Simulation summary

| Formula | Method | Remark | Result |
|---|---|---|---|
| Sn(100) on Li3PO4(110) (lithiophosphate structure) | r²SCAN+rVV10 | this method failed a lab check: a work of adhesion's change between two substrates | work of interfacial separation per unit area 0.280 J/m2; Wad (capped at 2γ_metal) 0.280 J/m2; wetting angle 122 deg |
| Fm-3m LaBi(100) on P-4m2 Ga2AsP(100) [zincblende (110)] | r²SCAN+rVV10 | this method failed a lab check: work of separation | interface separation energy 0.718 J/m2 |
| tetragonal strontium disulfide (112)/cubic gallium arsenide (100) interface | r²SCAN+rVV10 | - | interface separation energy 0.905 J/m2; minimum interfacial distance 2.30 Å; interfacial dipole energy -1.32 eV |
| P63/mmc MnBi(10-11) on Pmn21 TaIrTe4(001) | r²SCAN+rVV10 | - | interface separation energy 0.698 J/m2; minimum interfacial distance 2.67 Å; contact potential difference Φ(MnBi) − Φ(TaIrTe4) -0.958 eV |
| hexagonal LiPd(0001)/trigonal V6C5(0001) interface | r²SCAN+rVV10 | - | interface separation energy 3.57 J/m2; minimum interfacial distance 1.96 Å; contact potential difference Φ(LiPd) − Φ(V6C5) -0.204 eV |
| Fm-3m PbTe(100) on R-3m TlSbTe2(10-14) | r²SCAN+rVV10 | - | interface separation energy 0.646 J/m2; minimum interfacial distance 3.17 Å; interfacial dipole energy -0.0339 eV |
| hafnium oxide (011) [Pbca]/monoclinic Mg3P2O8(011) interface | r²SCAN+rVV10 | - | interface separation energy 1.63 J/m2; minimum interfacial distance 1.90 Å; interfacial dipole energy -1.06 eV |
| Fm-3m NbN(100) on Pmn21 Cu2CdSiS4(010) | r²SCAN+rVV10 | this method failed a lab check: work of separation | interface separation energy 0.736 J/m2 |